Simulation summary

ordered Mg<sub>0.25</sub>Zn<sub>0.75</sub>Se<sub>0.75</sub>Te<sub>0.25</sub> (space group P3m1, #156)
functional: PET-MAD-S 1.6 (machine-learned potential)
remark: without LO-TO splitting
highest phonon wavenumber at q = 0 (without LO–TO splitting): 314 cm⁻¹

SrCuAgGeS<sub>3</sub>Se (space group P1, #1), at 8 GPa
functional: DFT (PBEsol)
remark: without LO-TO splitting
highest phonon wavenumber at q = 0 (without LO–TO splitting): 420 cm⁻¹